Computed values

PBE predicts that Ti2Si3C5 (space group R3m) has a reciprocal of the direction-averaged inverse hole effective mass of 0.568 m_0, an isotropic shear modulus μ (Hill approximation) of 84.87 GPa, a VRH Young's modulus of 220.9 GPa, a C11 of 360.1 GPa and a C12 of 103.4 GPa.